Computed values

Calculations on AsGa (F-43m, #216) ((100) biaxial tension, equal in-plane strains, zero out-of-plane normal stress) with DFT-r2SCAN yield a change in volume when biaxially strained by 12% of 11.2 %, a change in volume when biaxially strained by 14% of 12.2 %, a change in volume when biaxially strained by 16% of 12.7 %, a change in volume when biaxially strained by 18% of 12.4 %, a change in volume when biaxially strained by 20% of 11.2 % and a change in volume when biaxially strained by 21.1% of 10.0 %.